Computed values

r2SCAN on r2SCAN+rVV10 geometries run on Ru(0001) surface with a 1/4 ML p(2×2) oxygen adlayer in hcp hollow sites, surface Ru atom (bonded to O and 9 Ru, and to F of the adsorbate; 1.1 Å below the adsorbate-free surface's top heavy atom) beside reacted SF6 (split into F3S (with no bond to the surface) and 3 × F (on Ru)), θ = 0.99 nm⁻² (remark: other products may be lower) finished: Q_Bader of Ru (ground state) = 0.40 e, q_Bader(Ru) with the core hole (hole charge included) = 0.07 e